First-principles data

## β-As$_{2}$Te$_{3}$ [No. 166]
r²SCAN results
DOS effective mass of electrons m$_{de}$: 0.24 m₀
r2SCAN electron effective mass m$_{n}$* (minimum over directions): 0.07 m₀
effective mass m* of electrons along the axis of largest mass from the r²SCAN meta-GGA: 0.09 m₀
energy separation to the next conduction band at the CBM: 0.34 eV
density of states effective mass of holes m$_{dh}$: 0.54 m₀
lowest hole effective mass in any crystal direction: 0.12 m₀
experiment: As2Te3 (C2/m): electron mass 0.36 m_e (300 K); As2Te3 (monoclinic, P21/c): hole mass 0.5 m_e (density-of-states)

## orthorhombic KLiO [No. 64]
HSE results
theoretical energy band gap: 4.3 eV

## tetragonal HgSn$_{4}$Se$_{4}$ [No. 121]
r²SCAN results
volume per atom: 35 Å³ per atom

## tetragonal LaAu$_{4}$ [No. 139]
r2SCAN+rVV10 results
E$_{f}$: -0.6 eV per atom

## K3PtH6 [P-3m1]
HSE results
E$_{f}$: -0.4 eV per atom

## wolframite-type ScTaO4 [P2/c], temperature: 300
Boltzmann equation in r2SCAN results
average κ$_{L}$ (r2SCAN, 300 K): 9.4 W/(m K)
lowest directional κ$_{L}$ at room temperature (r2SCAN, phonon BTE): 6.73 W/(m K)
ratio of maximum to minimum directional lattice thermal conductivity at room temperature from the Boltzmann transport equation with the r2SCAN functional: 1.77
average phonon linewidth-to-frequency ratio at room temperature from the Boltzmann transport equation with r2SCAN: 1.6 %
proportion of κ$_{L}$ due to wave-like phonon tunnelling at room temperature (Boltzmann equation, r2SCAN): 4 %

## orthorhombic LuB$_{3}$O$_{6}$ [No. 72]
r²SCAN results
ion-clamped dielectric constant: 3.11

## cubic Ti$_{3}$PdO [No. 221]
r²SCAN results
E$_{f}$: -1.4 eV per atom